Formula; Space group; Theory; Heat of formation [eV/atom]
Ca3Mg7Zn2; R-3m, No. 166; DFT (r2SCAN); -0.12
La2Pt3Zn; Fmmm, No. 69; DFT (r2SCAN); -1.05
HN3U2; C2/m, No. 12; DFT (r2SCAN); -1.42
MgPt5; Cmmm, No. 65; DFT (r2SCAN); -0.44
Li2S4ScY; P2/m, No. 10; DFT (r2SCAN); -2.06
Ca2NbO6W; P21/c, No. 14; r²SCAN+U; -2.94
Au3CaSi; P4/nmm, No. 129; DFT (r2SCAN); -0.55
Ba3NaO6Pa; R-3c, No. 167; DFT (r2SCAN); -3.13